Computed values

Within RPBE//rev-vdW-DF2, CNC(CH3)NC* dissociation to CNC(CH2)NC* + H* at the (111) surface of nickel is found to have a forward barrier Ea,fwd, referenced to the adsorbed reactant of 2.08 eV.

Within harmonic transition-state theory on r2SCAN+rVV10//rev-vdW-DF2, Ru(CO)4* ⟶ Ru(CO)3* + CO* on Ru/Si-terminated RuSi(110) with the CsCl structure and an Si areal density of 14.4 per nm² (0.97 nm² cell) (remark: the same calculation in rev-vdW-DF2 missed its lab check on clean surfaces' barriers; may be too fast, as any rise to the separated fragments isn't counted) is found to have a log10 of the reaction probability per gas-surface collision at 300 °C of 0.0.

Within ωB97M-V//r2SCAN+rVV10, SiH2(NHtBu)2 adsorbed on GaN(0001), with OH on three in four of the top Ga atoms and H2O on the rest (coverage 0.95 per nm², intact) (remark: not checked against measurements; the slab has an unscreened polarization field; the surface is metastable, as it has a lower form) is found to have an E_slab+ads − E_slab − E_ads,free of -0.90 eV.

An In atom (bonded to 5 O; 2.21 Å from the defect) at an O vacancy holding two H (charge 0; as two H on metals; the missing O was bonded to 3 In; nearest metals In at 1.8 Å, In at 2.2 Å, In at 2.3 Å, In at 3.1 Å and In at 3.3 Å) in In-Zn-O in the amorphous phase (In:Zn at. ratio 5:1) was studied in HSE06 on r2SCAN geometries (remark: such values missed their lab check, which had only other elements; a learned potential made the glass; includes a lasting rearrangement of the glass), where its ¹¹⁵In quadrupolar coupling constant C_Q equals 297 MHz.

Within r2SCAN+rVV10, the band of the O-H stretch of weakly hydrogen-bonded OH bonded to Si (the higher in wavenumber of 2 such; 2 modes per cell) at the reacting site before the step O-H* + Si(nPr)Cl3 → O-SiCl3* + C3H8 on hydroxylated (101) face of α-cristobalite SiO2 with 4.9 OH nm⁻² present as single silanols (1.6 nm² cell) (remark: such values missed their lab check in r2SCAN+rVV10; rough for a hydrogen-bonded group) is found to have an anharmonic frequency (Morse estimate) of 3582 cm⁻¹.

Within r2SCAN meta-GGA, an O atom (bonded to 3 Ga; 3.68 Å from the defect) at interstitial H (charge +1; as a hydroxyl; nearest metals Ga at 2.4 Å, Ga at 2.4 Å, Ga at 2.8 Å, Zn at 2.9 Å and Ga at 3.0 Å) in Ga-Zn-O in the amorphous phase (Ga:Zn at. ratio 5:1) (remark: such values missed their lab check; a learned potential made the glass) is found to have a ¹⁷O C_Q of 5.62 MHz and an asymmetry ηQ of the quadrupole coupling tensor of 0.47.

Within LAK ΔSCF on r2SCAN geometries, an O atom (neighbours Ga at 1.90 Å (which has 4 O), Ga at 1.94 Å (5 O), Ga at 2.06 Å (5 O), Ga at 2.13 Å (5 O); 3.66 Å from the defect) at interstitial H (charge -1; as H on metal; nearest metals Ga at 1.6 Å, Ga at 1.6 Å, Ga at 2.5 Å, Ga at 3.1 Å and Ga at 3.3 Å) in amorphous In-Ga-Zn oxide (In:Ga:Zn = 1:4:1) (remark: not checked against measurements; a learned potential made the glass; usually not the lowest form at this charge; includes a lasting rearrangement of the glass; without the cell's charged background, about 0.2 eV higher per unit of positive charge) is found to have an O 1s XPS binding energy shift vs. the mean over O atoms in the defect-free film of 0.44 eV.

An O atom (bonded to C, and to Ta of the surface) of intact adsorbed acetic acid on am-Ta2O5 with a surface OH concentration of 4.7 per nm² (coverage 0.79 per nm²) was studied in r2SCAN ΔSCF on r2SCAN+rVV10 geometries (remark: not checked against measurements; one small patch, and a learned potential made the glass; the surface is metastable, as it has a lower form; at best metastable, as a reacted form is lower), where its O 1s XPS chemical shift referenced to the O atom bonded to C in the free AcOH molecule equals -0.80 eV, its initial-state component of the O 1s binding energy shift with respect to O bound to C in gaseous AcOH equals 0.92 eV and its final-state term of ΔBE(O 1s) vs. gas-phase AcOH (reference O bonded to C) equals -1.72 eV.

the aqueous cleavage of the Si-O bond of Si(OSiH3)(CH3)2-OSiH3 (a cluster model of a low-k organosilicate) by two HF (3 further explicit waters, etchant at 1 mol/L, its parts already together, direct path with no adduct) was studied in ωB97M-V/SMD//B3LYP-D4 (remark: this method missed its lab check), where its relative electronic energy of the pre-reactive complex (separated reactants set to zero) equals -30.2 kJ mol⁻¹, its ΔEel of the TS relative to the separated reactants, concerted Si-F formation, Si-O breaking and 5 H transfers equals 16.3 kJ mol⁻¹ and its ΔE_elec of the product complex vs. separated reactants equals -39.1 kJ mol⁻¹.

A primary F recoil in aluminum trifluoride (AlF3) (α-AlF3 structure, bonded to 2 Al, 176-atom cell at 0 K, kicked about 3° off [-1010], 78° from pointing at a bonded neighbour, on a line that passes 0.2 Å from the F atom 3.4 Å ahead) was studied in r2SCAN molecular dynamics (remark: not checked against measurements), where its stored energy E_stored of the relaxed displacement damage from a primary knock-on atom of 20.6 eV equals 5.49 eV.

Al on Hf's site next to F on O's site in HfZrO4 in Pc (polar orthorhombic phase, Hf and Zr in alternate (001) planes, charge +1, spin 1/2, on the O site with 2 Hf and 1 Zr at a mean 2.11 Å, about C1 symmetry, nucleus: O with 2 Hf at 2.01 to 2.20 Å and 1 Zr at 2.16 Å, 2.72 Å from the atom with the most spin) was studied in HSE06 hybrid DFT (remark: a lower, rearranged state exists), where its atomic p spin population ρp (PAW sphere) equals 0.028 electrons.

The reaction Hf(DME)* + 4 F* → Hf vacancy + HfF4(DME)(g) (DME = 1,2-dimethoxyethane) at a top Hf atom (originally bonded to 6 F) on HfF4(100) facet (1.52 nm² cell) was studied in ωB97M-V//r2SCAN+rVV10 (remark: not checked against measurements), where its desorption energy of the volatile etch product equals 4.37 eV.

the gas-phase dissociative ionization e⁻ + BCl2(NiPr2) → BCl2⁺ + NiPr2 + 2 e⁻ was studied in r2SCAN-D4//ωB97X-D3(BJ) (remark: not checked against measurements), where its 0 K thermochemical threshold energy equals 12.26 eV.

the gas-phase ligand exchange Ni(Me-amd)2 + SiH2Cl2 → Ni(Me-amd)Cl + SiH2ClN(C(CH3)(NCH3))(CH3) (Me-amd: N,N'-dimethylacetamidinate) was studied in PBE0-D3(BJ)//ωB97X-D3(BJ) (remark: not checked against measurements), where its ΔrH(298 K) equals -21.9 kJ mol⁻¹.

Within HSE06 on r2SCAN geometries, an extra Co atom in OSG (SiCOH) with a CH3:Si ratio of 1:3 (charge -1, Fermi level at mid-gap, mean over cells' lowest sites) (remark: not checked against measurements; the glass is a bond-switching model) is found to have a solution energy relative to a free Co atom of 1.58 eV.

GaP (F-43m) with Te on 6.25% of the P sites (1.5×10²¹ cm⁻³) (periodic array of neutral dopants, at the undoped r2SCAN lattice, no spin-orbit coupling) was studied in LAK on r2SCAN geometries (remark: the same calculation in HSE06 missed its lab check), where its optical effective mass of the undoped host in the rigid-band approximation at the same electron concentration equals 0.431 m_e and its unscreened plasma frequency ħω_p (rigid-band model of the undoped host, same electron density) equals 2.22 eV.

Within HSE06 ΔSCF on r2SCAN geometries, an O atom (neighbours Zn at 1.93 Å (which has 4 O), Zn at 2.04 Å (4 O), In at 2.20 Å (5 O), In at 2.43 Å (6 O); 2.5 Å from the defect) at an O vacancy holding one H (charge +1; as H on metal; the missing O was bonded to 2 In and 2 Zn; nearest metals Zn at 1.9 Å, In at 2.1 Å, In at 2.2 Å, Zn at 2.3 Å and Zn at 3.0 Å) in In-Zn-O in the amorphous phase (In:Zn at. ratio 1:1) (remark: not checked against measurements; a learned potential made the glass; without the cell's charged background, about 0.2 eV higher per unit of positive charge) is found to have an O 1s XPS binding energy shift vs. the mean over O atoms in the defect-free film of 0.23 eV.

The fluorine-nitrogen pair (F(O)–N(O)) in C-type scandium(III) oxide (charge 0, C1 symmetry, local vibrational mode: the only one, mainly a stretch of Sc-N) was studied in HSE06 at r2SCAN's lattice (remark: its lab check passed, but had no case like this; may lie within the host's longitudinal optical band), where its harmonic vibrational frequency equals 741 cm⁻¹.

the prereaction complex for gas-phase formation of NbCl3F2 and HCl from NbCl4F and HF by protonolysis (singlet) was studied in PBE0-D3(BJ)//ωB97X-D3(BJ) (remark: not checked against measurements), where its relative enthalpy at 298 K (vs. separated reactants) equals -21.5 kJ mol⁻¹.

Within rev-vdW-DF2, solid Ga(C13H30N3S)(Me)2 (C13H30N3S has SMILES CC(C)(C)N=S(C)(=NC(C)(C)C)[N-]C(C)(C)C) (molecular crystal, space group P21/c, 8 formula units per primitive cell, hypothetical packing copied from the Al analogue, an ordered model of a disordered crystal) is found to have an average length of the Ga–N bonds of 2.016 Å, an average length of the Ga–C bonds of 1.980 Å, a closest approach of nitrogen and hydrogen atoms in different molecules of 2.38 Å, a min. intermol. H-H dist. of 2.00 Å and a closest approach of carbon and hydrogen atoms in different molecules of 2.76 Å.

Within HSE06 hybrid DFT, the boron-fluorine pair (B(Be)–F(O)) in wurtzite beryllium monoxide in P63mc, hexagonal (in its lowest form at each charge) (remark: not checked against measurements) is found to have a min eig(Pij), elastic dipole tensor, q = -1, EF − E_VBM = 0 (positive for expansion) of 4.0 eV, a middle of the three eigenvalues of the elastic dipole P, charge state q = -1, Fermi level pinned at the VBM, P > 0 for expansion of 18.0 eV and a largest principal value of the elastic dipole tensor in charge state -1 with the Fermi level at the VBM (positive for lattice expansion) of 23.6 eV.

Within r2SCAN meta-GGA, the (0001) twin boundary in WC-type TaN (pulled along its normal at 0 K with the lateral lattice held, 16-site bicrystal 2.9 Å across at its narrowest with boundaries 11 Å apart, 520 eV cutoff, strain counted from the clean bicrystal's length, tension positive) is found to have a tensile stress at 0% strain of -0.2 GPa, a tensile stress at 3% strain of 22.3 GPa, a tensile stress at 6% strain of 41.5 GPa, a tensile stress at 9% strain of 57.8 GPa, a tensile stress at 12% strain of 71.4 GPa and a tensile stress at 15% strain of 82.9 GPa.

The germanium-hafnium pair (Ge(Al)–Hf(Al)) in α-aluminium oxide in R-3c, rhombohedral (charge +1, spin 1/2, about C3 symmetry) was studied in HSE06 hybrid DFT (remark: this charge is never the stable one), where its net spin magnetization summed over all Al sites equals 0.02 electrons, its net spin magnetization summed over all Ge sites equals 0.40 electrons, its net spin magnetization summed over all Hf sites equals 0.02 electrons and its net spin magnetization summed over all O sites equals 0.56 electrons.

Within r2SCAN+rVV10, the band of the symmetric C-H stretch of CH3 bonded to N (2 modes per cell) at the reacting site after the step SiMe3(NMe2) → SiMe3* + NMe2* on bare (010) facet of β-phase Ga2O3 (1.4 nm² cell) (remark: such values missed their lab check in r2SCAN+rVV10; the product may have lower forms) is found to have a harmonic vibrational frequency (intensity-weighted average) of 2994 cm⁻¹, an anharmonic frequency (Morse estimate) of 2864 cm⁻¹ and a harmonic frequency with H replaced by D of 2151 cm⁻¹.